Crystal & Space group & System & Method & Remark & Result \\
\hline
tetragonal KMnO2 & I-42d & - & LDA & doubtful & DOS within ~0.2 eV of EF 0.293 states/eV per atom \\
tetragonal LaScNiO4 & I4mm & - & revTPSS & - & DOS within ~0.2 eV of EF 0.287 states/eV per atom; DOS spin polarization near EF -55.73 %; maximum local spin moment 0.463 μB \\
GaAlSb2 & P3m1 & - & revPBE & - & V/N 30.7 Å³/atom \\
rhombohedral Hg2AsBr & R3m & - & LDA & - & elastic stiffness coefficient c33 46.08 GPa; elastic stiffness coefficient c44 1.03 GPa \\
monoclinic HfZrS4 & C2/m & +0.5% biaxial strain in the (100) plane & PBE+D3(BJ) & - & mh* (harmonic average over directions) 0.652 m₀; energy relative to the unstrained structure 0.497 meV per atom; mean biaxial stress (tension positive) 0.813 GPa \\
Sc3InN4 & Cmmm & - & PBE & - & E_rel (reference: C2/m ordering, 42% unlike pairs) 2.821 meV per atom \\
orthorhombic SnHgSeTe & Pmm2 & -2% uniaxial strain along [001] & SCAN & - & V/N 28.2 Å³/atom \\
trigonal Al3NPAs & P3m1 & -1.2% uniaxial strain along [0001] & HSE06 & - & calculated minimum direct band gap 0.166 eV \\
cubic perovskite yttrium orthoaluminate & Pm-3m & - & PBEsol & - & mh* (harmonic average over directions) 0.728 m₀ \\
tetragonal GeCO4 & P4/nbm & - & MACE-MPA-0 (machine-learned potential) & - & V/N 8.2 Å³/atom \\
hexagonal Ca2ZnO3 & P-6m2 & - & SevenNet-0 (machine-learned potential) & without LO-TO splitting & highest Γ-point phonon frequency 540 cm⁻¹ \\
cubic V2ReRu & Fm-3m & - & vdW-DF-C09 & - & DOS within ~0.2 eV of EF 0.937 states/eV per atom \\
rock-salt calcium selenide & - & -1.2% uniaxial strain along [111] & PBEsol & - & V/N 25.2 Å³/atom \\
ZrMoN2 & P-6 & - & PW91 & - & DOS within ~0.4 eV of EF 0.213 states/eV per atom \\
rhombohedral IrCuCd4Al2 & R3m & - & PBE & - & V/N 20.0 Å³/atom \\
monoclinic InB2N2P & Cm & - & PW91 & - & effective mass of electrons 0.90 m₀ \\